Simulation summary

formula  symmetry  system  functional  mean isomer shift against CaSnO3 or SnO2 [mm/s]
Ca2Ni3Sn5  Cmc21  119Sn Mössbauer spectrum  DFT-r2SCAN  1.98
CaMn4Sn6  I-42m  119Sn Mössbauer spectrum  DFT-r2SCAN  2.20
Ru3Sn7  Im-3m  119Sn Mössbauer spectrum  DFT-r2SCAN  1.99
Sr2Ag3InSn4  No. 115  Sn-119 Moessbauer spectrometry  DFT-r2SCAN  2.04
Sn4TeS3  Pmn21  119Sn Mössbauer spectrum  r2SCAN+rVV10  3.50
ScTi3Sn2C2  No. 156  Sn-119 Moessbauer spectrometry  DFT-r2SCAN  2.10
Y5Sn13  No. 71  Sn-119 Moessbauer spectrometry  DFT-r2SCAN  2.23
Pt3Sn4  No. 12  Sn-119 Moessbauer spectrometry  DFT-r2SCAN  1.96
Ca2PdPt4Sn3  No. 115  Sn-119 Moessbauer spectrometry  DFT-r2SCAN  1.67
BaZn4Sn3  No. 123  Sn-119 Moessbauer spectrometry  DFT-r2SCAN  1.92
La3RhSn5  P-62m  119Sn Mössbauer spectrum  DFT-r2SCAN  2.17
Mg4Sn3  Immm  119Sn Mössbauer spectrum  DFT-r2SCAN  2.41
La2Au5Sn3  No. 15  Sn-119 Moessbauer spectrometry  DFT-r2SCAN  1.78
Sr2Mg12Sn7  No. 147  Sn-119 Moessbauer spectrometry  DFT-r2SCAN  1.82
Hf3NbSn2C2  No. 156  Sn-119 Moessbauer spectrometry  DFT-r2SCAN  1.98
Pd15Sn4Te  No. 123  Sn-119 Moessbauer spectrometry  DFT-r2SCAN  1.69
Sn2OF2  C2/m  119Sn Mössbauer spectrum  r2SCAN+rVV10  3.14
LaAg2Sn2  No. 129  Sn-119 Moessbauer spectrometry  DFT-r2SCAN  1.94
HfZrNi2Sn2  Pm  119Sn Mössbauer spectrum  DFT-r2SCAN  1.48
ordered Cs0.5K0.25Na0.25Sn  No. 63  Sn-119 Moessbauer spectrometry  DFT-r2SCAN  2.34
In4Sn3O12  P-1  119Sn Mössbauer spectrum  DFT-r2SCAN  0.16
Ca3ScSn12  No. 123  Sn-119 Moessbauer spectrometry  DFT-r2SCAN  2.56
Ca3La3Sn4  No. 38  Sn-119 Moessbauer spectrometry  DFT-r2SCAN  1.88
Sr2AuGa3Sn4  No. 115  Sn-119 Moessbauer spectrometry  DFT-r2SCAN  2.14